formula  symmetry  theory  result
tetragonal Au₄Ba₅Pd  P4/mmm  r2SCAN meta-GGA  elastic constant (C11) 61.3 GPa; elastic constant (C12) 24.6 GPa; elastic constant (C13) 25.1 GPa; elastic constant (C33) 60.2 GPa; elastic constant (C44) 12.1 GPa; elastic constant (C66) 12.4 GPa
orthorhombic AgBa₄Ge₃  Pmm2  r2SCAN meta-GGA  electrons per atom (filled shells, Ge 4p) 3.7; band centre from the Fermi level (filled shells, Ge 4p) -1.64 eV
rhombohedral F₁₂K₆Sn  R3̄  r2SCAN meta-GGA  net magnetic moment 0.11 μB per atom
hexagonal C₂GeNTa₄  P6̄m2  r2SCAN meta-GGA  states at the Fermi level per eV per atom of its element (Ta 5d) 0.44; states at the Fermi level per eV per atom of its element (Ge 4s) 0.012; states at the Fermi level per eV per atom of its element (Ge 4p) 0.40; states at the Fermi level per eV per atom of its element (C 2p) 0.094; states at the Fermi level per eV per atom of its element (N 2p) 0.11
CaNiGe  P21/c  r2SCAN meta-GGA  plasma frequency 2.54 eV; rms Fermi velocity 4.13 ×10⁵ m/s; resistivity times mean free path 33.1 ×10⁻¹⁶ Ω m²; lowest plasma frequency 1.98 eV; highest plasma frequency 2.92 eV; resistivity times mean free path along best axis 27.2 ×10⁻¹⁶ Ω m²
monoclinic Br₆NaPa  C2/m  r2SCAN+rVV10  nearest neighbours (Pa–Br) 2.70 Å; nearest neighbours (Na–Br) 2.92 Å
cubic AuSSb  P2₁3  HSE06 hybrid DFT  theoretical band gap 0.00 eV
tetragonal Al₂AuCoIr₂Ti₂  P4̄m2  r2SCAN meta-GGA  interband ε2 (0.5 eV) 32; interband ε2 (0.75 eV) 22; interband ε2 (1 eV) 15; interband ε2 (1.25 eV) 21; interband ε2 (1.5 eV) 22; interband ε2 (2 eV) 16